DFT results

r2SCAN gives the (001) surface of ZrIrBe (Pmma) (slab: large) a H adsorption energy (r2SCAN) of -0.944 eV.

r2SCAN gives a B2 NiGa(110) slab (slab: large) a H adsorption energy (r2SCAN) of -0.19 eV, a r2SCAN Ead(CO) of -1.217 eV and a r2SCAN adsorption energy of H relative to that of CO of 1.03 eV.